Computed values

crystal	case	method	remark	result
reaction IrCl(CO)3* → IrCl(CO)2* + CO* on Si-terminated IrSi(011) (axes b < a < c) precovered with 7.6 I per nm²	periodic surface cell of 1.57 square nanometres	RPBE//rev-vdW-DF2	no saddle was found on the path	energy of the proposed path's top relative to the gas-phase reactant 1.01 eV
amorphous SiO2 with 4.1 OH per nm²	etch step (*O)3Si(OH) + HCl(g) + H2O(g) → (*O)3SiCl + H2O(g) + H2O(g) (HCl replacing OH, with H2O as the proton's relay), at a site where one Si atom starts bonded to O at 1.59, O at 1.61, O at 1.64, O at 1.65 Å, 1.45 nm² cell	transition-state theory on RPBE//r2SCAN+rVV10	r2SCAN+rVV10 missed its lab check on barriers; a higher saddle may lie on the way; one patch of a glass that a learned potential made; one site of one small amorphous model; the saddle covers only a later part of the step; the surface is metastable, as it has a lower form	log10 of the rate constant of crossing the barrier in s⁻¹ (from the adsorbed state, 25 °C) -9.5; log10 of the rate constant of crossing the barrier in s⁻¹ (from the adsorbed state, 250 °C) -0.2; log10 of the rate constant of crossing the barrier in s⁻¹ (from the adsorbed state, 600 °C) 4.7